Simulation summary

Compound & Case & Functional & Remark & out-of-plane IR intensity per cell [km/mol] \\
\hline
α-cristobalite SiO2(101) with a single-silanol density of 4.9 nm⁻² & band of the torsion of OH bonded to Hf (mixed with the motion of the slab's own bonds; one mode per cell) at the reacting site after the step O-Hf(C5H5)2Cl* + H2O → O-Hf(C5H5)2(OH)* + HCl (earlier: HfCp2Cl2 binds at O-H and loses Cl as HCl), lateral cell size 1.6 nm² & rev-vdW-DF2 & not checked against measurements; the product may have lower forms; less sure, as it couples to atoms that were held & 17 \\